DFT results

At the PBE+D3(BJ) level, 3R-CaSi2 (space group R-3m) shows an average DOS within approximately ±0.2 eV of the Fermi level of 0.234 states/eV per atom, a mean Fermi speed of 4.048 10⁵ m/s, an intraband plasma frequency ωp (isotropic average) of 2.337 eV, a ħω_p,ab of 2.009 eV, an unscreened plasma frequency along c of 2.882 eV and an orientation-averaged ρλ product of 42.63 10⁻¹⁶ Ω m².